When an extra Ir atom in amorphous La2O3 (charge -1, mean over cells' lowest sites) is calculated with r2SCAN (remark: a learned potential made the glass; charge or spin leaves the guest in some cells; an electronic state is unsure), the Q_B(Ir) is -0.24 e and the total magnetic moment is 0.0 μB. We ran r2SCAN on r2SCAN+rVV10 geometries on a surface Ir atom (bonded to 9 Ir, and to Nb of the adsorbate; level with the adsorbate-free surface's top heavy atom) beside intact adsorbed NbCl5 on bare Ir(111) (coverage 0.98 per nm²) and found that its Bader charge on Ir in the ground state is -0.28 e and its QTAIM charge of Ir in the presence of the core hole, including the hole's charge is -0.41 e. We ran r2SCAN on iridium diffusing interstitially in TiAlN2 [I41/amd] (an ordered alloy) and found that its q_Bader(Ir) at the transition state is -0.47 e, its μ(Ir) at the transition state is 0 μB, its relaxation volume at the saddle point is 29.4 Å3, its closest Ir-N contact in the saddle-point configuration is 1.88 Å, its closest Ir-Al contact in the saddle-point configuration is 2.12 Å and its closest Ir-Ti contact in the saddle-point configuration is 2.13 Å. When an added Ir atom in a-GeO2 (charge +3, mean over cells' lowest sites) is calculated with r2SCAN (remark: a learned potential made the glass), the Q_B(Ir) is 1.43 e and the total magnetic moment is 1 μB. We ran r2SCAN on an excess Ir atom in borophosphosilicate glass with B/Si = 3/14 and P/Si = 2/14 (charge 0, mean over cells) (remark: the glass is a bond-switching model) and found that its Bader charge on the iridium (Ir) atom before migration is 0.20 e, its net spin moment at the start of migration is 1 μB, its distance from Ir to its nearest atom at the start of migration is 1.93 Å and its elastic strain energy of the glass network at the start of migration is 5.53 eV. When a substitutional iridium impurity at the ruthenium site in Ru2Al3 [I4/mmm] is calculated with r2SCAN, the net Bader charge of iridium is -3.32 e, the Ir site moment, m(Ir) is 0 μB, the relaxation volume ΔV_rel is 0.2 Å3, the d_min(Ir-Al) is 2.53 Å and the d_min(Ir-Ru) is 3.02 Å. We ran r2SCAN on iridium diffusing interstitially in WC [P-6m2] and found that its q_Bader(Ir) at the transition state is -0.71 e, its μ(Ir) at the transition state is 0 μB, its relaxation volume at the saddle point is 20.5 Å3, its closest Ir-C contact in the saddle-point configuration is 2.00 Å and its closest Ir-W contact in the saddle-point configuration is 2.31 Å. We ran r2SCAN on iridium diffusing interstitially in Ta5N6 [P63/mcm] and found that its iridium Bader net charge in the minimum-energy state is -0.18 e, its Ir magnetic moment in the lowest-energy configuration is 0 μB, its relaxation volume Ω_rel of the lowest-energy state is 16.6 Å3, its shortest Ir–N interatomic distance in the most stable configuration is 1.98 Å and its shortest Ir–Ta interatomic distance in the most stable configuration is 2.57 Å.